According to rev-vdW-DF2, ZnSb4Te7 in P-3m1, trigonal has a volume of 31 Å³ per atom.
At the DFT (PBEsol) level, SnMg6O8 in Fm-3m, cubic (+0.75% (001) biaxial strain) shows a volume of 10 Å³ per atom.
According to hybrid DFT (HSE06), a sheet of CrOCl (-0.5% uniaxial strain in its plane, at right angles to a shortest lattice vector) has a total magnetic moment per atom of 1.0 Bohr magnetons per atom.
According to DFT-LDA, Al2Sr2O5 in Immm, orthorhombic (remark: doubtful: it includes the strain energy of another functional's geometry) has an enthalpy of formation of -3.0 eV per atom.
According to r2SCAN+SOC, YbNiIn2 in Cmcm (-3% uniaxial strain along [010]) has a DOS within ~0.2 eV of EF of 3.365 states/eV per atom.
At the DFT-LDA level, CuAu-I-type MnNi (same cell size and shape as RuMn) shows a total magnetic moment per atom of 0.0 Bohr magnetons per atom.
According to DFT-LDA, Fe2CaSi2 in I4/mmm, tetragonal (at 2 GPa) has a calculated band gap of 0.0 eV.
According to DFT (r2SCAN), CaF2-type Al2Pt (uniaxially strained by +2% along [111], zero transverse strain) has an average distance from each atom to its closest neighbor of 2.567 Å, a minimum first-shell distance around Pt of 2.567 Å and a d_max from Pt to its first coordination shell of 2.588 Å.